Computed values

At the DFT (LDA) level, Ta2Zr3VN6 [P-6m2] shows a density of states within about 0.4 eV of the Fermi level of 0.414 states/eV per atom.